First-principles data

With DFT (LDA), we obtain for CuGaSeTe (I212121) ((001) plane strained biaxially by +2%) a longest center-to-vertex distance in the Se coordination polyhedron of 2.462 Å and a perpendicular strain ε⊥ along the (001) normal of -2.390 %.